Simulation summary

MgSSe3Ta2 (No. 31) / DFT (PBEsol) / modulus of rigidity (Hill average): 50.44 GPa / aggregate Young's modulus Y (VRH): 125.6 GPa / frequency of the highest optical mode at Γ in the computed cell: 399.4 cm⁻¹ / mixing enthalpy with respect to Pnnm MgTa2S4 and Pnnm MgTa2Se4: 7.523 meV per atom / Poisson's ratio (Hill): 0.245 / polycrystalline longitudinal sound velocity: 4.333 km s⁻¹
BaPtSi3 (No. 107), Pt_Si^{×} center (5-fold site), periodic cell with 25 atoms / DFT (r2SCAN) / density of states within about 0.4 eV of the Fermi energy: 0.301 states/eV per atom
TaO2 (tantalum(IV) oxide) (No. 88), (110) facet, 6.8 Å thick layer / DFT (PBEsol) / surface energy γ: 0.9 J m⁻²
CaO6Ra2Se (No. 225), (110) facet, 8.8 Å thick layer / hybrid DFT (HSE06) / theoretical band-gap energy: 3.0 eV
La4SSbSe2 (No. 74), Sb_S^{×} center, relative to the pure elements, supercell of 32 atoms / SevenNet-0 (machine-learned potential) / E_form: 1.7 eV
Pd6SnTe2 (Cm), Ti substituting for Sn, 1 in 4 / DFT (r2SCAN) / density of states within about 0.4 eV of the Fermi energy: 0.435 states/eV per atom
BiCoCuIn (No. 26), (110) facet, 9.7 Å thick layer / DFT (PBEsol) / surface energy γ: 0.9 J m⁻²
Al2CS (No. 115), Hg_Al center, site fraction 1/16 / revTPSS / net spin magnetization integrated over the cell: 1 μ_B / largest single-site spin moment (m_max): 0.151 μ_B
CoNi5Pt6 (No. 65) / DFT (r2SCAN) (remark: without LO-TO splitting) / top zone-centre optical mode: 249 cm⁻¹
C5Ta3V2 (No. 12), Ge_C center (next to 3 Ta and 3 V), site fraction 1/15 / HISS / density of states within about 0.4 eV of the Fermi energy: 0.185 states/eV per atom
AuInLa, slab model of the (001) surface, roughly 12 angstroms thick, using the ordered phase's crystallographic axes, outermost lanthanum atoms replaced by calcium / AM05 / density of states within about 0.2 eV of the Fermi energy: 0.701 states/eV per atom
O8Si3W (No. 21) / DFT (PBEsol) / E_f: -2.3 eV atom⁻¹